DFT results

Compound & Symmetry & Case & Theory & Remark & Result & experiment \\
\hline
Hf2AlN & R-3m & neutral Al interstitial, 28-atom cell, from the pure elements & HSE06 hybrid DFT & doubtful: it includes the strain energy of another functional's geometry & ΔE_f 2.57 eV & - \\
ScPd & Cmcm & - & HSEsol & - & calculated E_g 0.00 eV & ScPd (CsCl type, Pm-3m): band gap = 0 eV (a metal, no gap) \\
clinopyroxene ZnCaGe₂O₆ & - & - & DD-RSH-CAM & - & calculated largest E_g near the Fermi energy 6.456 eV; calculated ε(lowest unoccupied) − ε(highest occupied) 6.456 eV & - \\
Ag₅AuY₆(001) slab & P2/m, no. 10 & 22.8-Å-thick slab & r2SCAN meta-GGA & - & workfunction 3.41 eV & - \\
Ga₅NiIr₆(001) slab & Immm, no. 71 & 19.1-Å-thick slab & r2SCAN meta-GGA & - & calculated E_g 0.00 eV & - \\
Ru₈Si₃Ge₉ & P1, no. 1 & - & DFT (PBEsol) & - & volume per atom 14.7 Å3/atom & - \\
Heusler TiPd2Al & Fm-3m & (110) surface, 15.3 Å film & r2SCAN meta-GGA & - & workfunction 4.31 eV & - \\
In₃Au₄Pd₂(001) slab & C2/c, no. 15 & 10.2-Å-thick slab & r2SCAN meta-GGA & - & workfunction 4.62 eV & - \\
RuIrNi2Al4 & R-3m & - & DFT (PBEsol) & - & ΔH_f -0.72 eV per atom & - \\
Ca₃SiO₅ & P6₃mc, no. 186 & Cl(O) (site 3 of 3), site fraction 1/20 & WC & doubtful: it includes the strain energy of another functional's geometry & energy of substitution 4.97 eV & - \\
Cu₂CoSc₃(010) slab & Cmmm, no. 65 & 6.7-Å-thick slab & DFT (PBEsol) & - & calculated E_g 0.00 eV & - \\
LuLiTe₂ & P3̄m1, no. 164 & - & DFT-LDA & - & hole eff. mass (directional harmonic avg.) 0.279 m_e & - \\
CdHg3Te4 & Pmn21 & - & DFT (PBEsol) & - & volume per atom 34.5 Å3/atom & - \\
thortveitite-type Sc₂Ge₂O₇ & C2/m, no. 12 & Nb(Ge), site fraction 1/6 & r2SCAN+rVV10 & - & total magnetic moment per cell 1 Bohr magnetons; highest spin moment of any atom 0.421 Bohr magnetons & - \\
Pt₃Hf₂(001) slab & I4/mmm, no. 139 & 14.6-Å-thick slab & DFT (PBEsol) & doubtful & density of states within about 0.2 eV of the Fermi energy 0.823 states/eV per atom & - \\
beta-ZnP₂ & P2₁/c, no. 14 & Cl(P) (site 3 of 4), site fraction 1/16 & DFT-LDA & doubtful: it includes the strain energy of another functional's geometry & energy of substitution 0.42 eV & - \\